{"compound": "Si2GeSn", "space_group": "P-4m2", "system": "+2% biaxial strain in the (001) plane", "method": "WC", "strain-induced change in total energy [meV/atom]": 7.055, "mean biaxial stress (tension positive) [GPa]": 2.182}
{"compound": "zinc-blende ZnS", "system": "uniaxial strain ∥ [111]: -2.4%", "method": "PET-OMAD-S (machine-learned potential)", "strain-induced change in total energy [meV/atom]": 4.068, "uniaxial stress σ (positive in tension) [GPa]": -2.816}
{"compound": "B2 CoAl", "system": "(001) in-plane biaxial strain of -0.8%", "method": "EAM (force field)", "strain-induced change in total energy [meV/atom]": 0.150, "mean biaxial stress (tension positive) [GPa]": -0.128}
{"compound": "half-Heusler ScNiSb", "system": "uniaxial strain ∥ [001]: -2.4%", "method": "PET-OMat-S+D3(BJ) (machine-learned potential)", "strain-induced change in total energy [meV/atom]": 6.627, "uniaxial stress σ (positive in tension) [GPa]": -4.971}
{"compound": "AlSb", "system": "(110) in-plane biaxial strain of +1.5%", "method": "PBE", "strain-induced change in total energy [meV/atom]": 4.303, "mean biaxial stress (tension positive) [GPa]": 1.513}
{"compound": "wurtzite CdSe", "system": "(0001) in-plane biaxial strain of -3%", "method": "PET-OMat-S (machine-learned potential)", "strain-induced change in total energy [meV/atom]": 13.55, "mean biaxial stress (tension positive) [GPa]": -2.487}
{"compound": "tetragonal AlB2P2As", "space_group": "I-4m2, No. 119", "system": "uniaxial strain ∥ [001]: +1%", "method": "r2SCAN+D4", "strain-induced change in total energy [meV/atom]": 1.045, "uniaxial stress σ (positive in tension) [GPa]": 2.303}
{"compound": "fluorite-type BaF2", "system": "uniaxial strain ∥ [110]: -1.5%", "method": "PET-OMAD-S (machine-learned potential)", "strain-induced change in total energy [meV/atom]": 0.809, "uniaxial stress σ (positive in tension) [GPa]": -0.892}
{"compound": "rock-salt CaS", "space_group": "Fm-3m, No. 225", "system": "(001) in-plane biaxial strain of +2.4%", "method": "PBE+D3(BJ)", "strain-induced change in total energy [meV/atom]": 11.02, "mean biaxial stress (tension positive) [GPa]": 3.264}
{"compound": "tetragonal PtS", "system": "uniaxial strain ∥ [001]: -2.25%", "method": "LDA", "strain-induced change in total energy [meV/atom]": 5.821, "uniaxial stress σ (positive in tension) [GPa]": -4.553}
{"compound": "rock-salt BaSe", "space_group": "Fm-3m, No. 225", "system": "(001) in-plane biaxial strain of -0.75%", "method": "PET-MAD-S 1.6+D3(BJ) (machine-learned potential)", "strain-induced change in total energy [meV/atom]": 1.304, "mean biaxial stress (tension positive) [GPa]": -0.808}
{"compound": "2H-Si", "system": "uniaxial strain ∥ [11-20]: +2.4%", "method": "modified Tersoff (force field)", "strain-induced change in total energy [meV/atom]": 5.918, "uniaxial stress σ (positive in tension) [GPa]": 3.939}
{"compound": "ZnO", "system": "uniaxial strain ∥ [0001]: +2%", "method": "Tersoff (force field)", "strain-induced change in total energy [meV/atom]": 2.211, "uniaxial stress σ (positive in tension) [GPa]": 3.085}
{"compound": "trigonal MgGeN2", "space_group": "P3m1, No. 156", "system": "(0001) in-plane biaxial strain of -3%", "method": "PET-OMAD-S (machine-learned potential)", "strain-induced change in total energy [meV/atom]": 23.27, "mean biaxial stress (tension positive) [GPa]": -10.95}
{"compound": "face-centered tetragonal In", "system": "(001) plane strained biaxially by +1.5%, remaining dimensions unchanged", "method": "PET-OMAD-S (machine-learned potential)", "remark": "doubtful", "strain-induced change in total energy [meV/atom]": 2.867, "mean biaxial stress (tension positive) [GPa]": 1.143}
{"compound": "B2 MgAg", "space_group": "Pm-3m, No. 221", "system": "(110) in-plane biaxial strain of +1.6%", "method": "PET-OMAD-S (machine-learned potential)", "strain-induced change in total energy [meV/atom]": 3.597, "mean biaxial stress (tension positive) [GPa]": 1.956}
{"compound": "tetragonal ScInN2", "space_group": "P-4m2, No. 115", "system": "+2.4% strain along the [001] axis, no transverse cell relaxation", "method": "PBE", "strain-induced change in total energy [meV/atom]": 4.331, "uniaxial stress σ (positive in tension) [GPa]": 3.754}
{"compound": "alpha-Ca", "system": "(111) in-plane biaxial strain of +2%", "method": "PBE", "strain-induced change in total energy [meV/atom]": 4.444, "mean biaxial stress (tension positive) [GPa]": 0.933}
{"compound": "rutile RuO2", "system": "uniaxial strain ∥ [110]: +1.5%", "method": "GFN1-xTB (tight binding)", "strain-induced change in total energy [meV/atom]": 1.911, "uniaxial stress σ (positive in tension) [GPa]": 3.012}
{"compound": "LiI", "space_group": "Fm-3m", "system": "+2% uniaxial strain along [001]", "method": "r2SCAN", "strain-induced change in total energy [meV/atom]": 0.895, "uniaxial stress σ (positive in tension) [GPa]": 0.540}
{"compound": "rhombohedral ZnSiN2", "space_group": "R3m, No. 160", "system": "(0001) in-plane biaxial strain of -0.75%", "method": "SevenNet-l3i5+D3(BJ) (machine-learned potential)", "strain-induced change in total energy [meV/atom]": 1.510, "mean biaxial stress (tension positive) [GPa]": -3.107}
{"compound": "LaAuGe", "space_group": "P63mc", "system": "+0.8% uniaxial strain along [0001]", "method": "r2SCAN", "strain-induced change in total energy [meV/atom]": 0.393, "uniaxial stress σ (positive in tension) [GPa]": 0.436}
{"compound": "GaAs", "system": "uniaxial strain ∥ [110]: -2.4%", "method": "Tersoff (force field)", "strain-induced change in total energy [meV/atom]": 4.282, "uniaxial stress σ (positive in tension) [GPa]": -2.575}
{"compound": "Ti2CGe MAX phase", "space_group": "P63/mmc, No. 194", "system": "uniaxial strain ∥ [0001]: +0.75%", "method": "r2SCAN", "strain-induced change in total energy [meV/atom]": 0.606, "uniaxial stress σ (positive in tension) [GPa]": 1.958}
{"compound": "trigonal YScAlN3", "space_group": "P3m1, No. 156", "system": "(0001) in-plane biaxial strain of -1%", "method": "PW91", "strain-induced change in total energy [meV/atom]": 3.412, "mean biaxial stress (tension positive) [GPa]": -4.630}
{"compound": "cubic diamond (C)", "system": "(001) in-plane biaxial strain of -1.6%", "method": "GFN1-xTB (tight binding)", "strain-induced change in total energy [meV/atom]": 11.03, "mean biaxial stress (tension positive) [GPa]": -20.28}
{"compound": "half-Heusler LiAlSi", "system": "(110) in-plane biaxial strain of -1%", "method": "MACE-MPA-0 (machine-learned potential)", "strain-induced change in total energy [meV/atom]": 1.474, "mean biaxial stress (tension positive) [GPa]": -1.395}
{"compound": "half-Heusler TiCoSb", "space_group": "F-43m, No. 216", "system": "(001) in-plane biaxial strain of +1.2%", "method": "rVV10", "strain-induced change in total energy [meV/atom]": 3.789, "mean biaxial stress (tension positive) [GPa]": 3.214}
{"compound": "L12 ScAl3", "space_group": "Pm-3m, No. 221", "system": "(110) in-plane biaxial strain of -1.5%", "method": "PET-OMAD-S (machine-learned potential)", "strain-induced change in total energy [meV/atom]": 4.720, "mean biaxial stress (tension positive) [GPa]": -3.032}
{"compound": "AlN", "system": "uniaxial strain ∥ [1-100]: -1.5%", "method": "MEAM (force field)", "strain-induced change in total energy [meV/atom]": 1.318, "uniaxial stress σ (positive in tension) [GPa]": -2.562}
{"compound": "HP3-SiS2", "system": "(001) plane strained biaxially by -4.5%, remaining dimensions unchanged", "method": "r2SCAN", "strain-induced change in total energy [meV/atom]": 18.79, "mean biaxial stress (tension positive) [GPa]": -3.224}
{"compound": "wurtzite SiGe", "system": "(0001) in-plane biaxial strain of +1.2%", "method": "GFN1-xTB (tight binding)", "strain-induced change in total energy [meV/atom]": 3.308, "mean biaxial stress (tension positive) [GPa]": 1.864}